crystal & symmetry & system & functional & band gap used in the calculation (HSE06 with spin-orbit coupling) [eV] \\
\hline
trigonal Ca$_9$Sn$_3$O$_2$ & #164 & - & r²SCAN's bands fitted to HSE06's (with spin-orbit coupling) & 0.52 \\
rhombohedral ScAlCO & #166 & temperature: 600, bands: hse06, carriers: electrons, doping: 19 & r²SCAN's bands fitted to HSE06's (with spin-orbit coupling) & 1.18 \\
orthorhombic NaGaO$_2$ (sodium gallate) & #33 & - & r²SCAN's bands fitted to HSE06's (with spin-orbit coupling) & 4.65 \\
orthorhombic ZrGeTe$_4$ & #36 & temperature: 600, bands: hse06, carriers: electrons, doping: 19 & r²SCAN's bands fitted to HSE06's (with spin-orbit coupling) & 0.44 \\
orthorhombic InGa$_2$N$_3$ & #36 & - & r²SCAN's bands fitted to HSE06's (with spin-orbit coupling) & 2.16 \\
trigonal YCuTe$_2$ & #156 & temperature: 600, bands: hse06, carriers: electrons, doping: 19 & r²SCAN's bands fitted to HSE06's (with spin-orbit coupling) & 0.87 \\
tetragonal CdBeSe$_2$ & #122 & temperature: 600, bands: hse06, carriers: electrons, doping: 19 & r²SCAN's bands fitted to HSE06's (with spin-orbit coupling) & 2.65 \\
alpha-lanthanum sulfide & - & - & r²SCAN's bands fitted to HSE06's (with spin-orbit coupling) & 1.56 \\
monoclinic Li$_2$SiSe$_3$ & #9 & - & r²SCAN's bands fitted to HSE06's (with spin-orbit coupling) & 3.51 \\
trigonal RbCu$_3$Se$_2$ & #164 & - & r²SCAN's bands fitted to HSE06's (with spin-orbit coupling) & 2.60 \\
orthorhombic Sr$_3$As$_4$ & #43 & - & r²SCAN's bands fitted to HSE06's (with spin-orbit coupling) & 1.15 \\
β-indium monoselenide & - & - & r²SCAN's bands fitted to HSE06's (with spin-orbit coupling) & 1.09 \\